Computed values

With PET-MAD-S 1.6 (machine-learned potential), we obtain for ordered Al0.5Ga0.5As (space group Cm) an atomic volume of 22.9 Å³ per atom.

With r2SCAN+D3(BJ), we obtain for an As-on-Si substitution in SrSi2 (space group P4_132) (1/16 substitution) (remark: doubtful: it includes the strain energy of another functional's geometry) a substitution energy of -0.18 eV.